First-principles data

Formula	Space group	Functional	ΔE<sub>f</sub> [eV/atom]
YInTe<sub>2</sub> (yttrium indium telluride)	R-3m, no. 166	HSEsol	-1.13